Simulation summary

LDA predicts that CFe8Sn3Ti4 [Pm-3m, No. 221] has a Debye temperature from elastic constants of 467.2 K.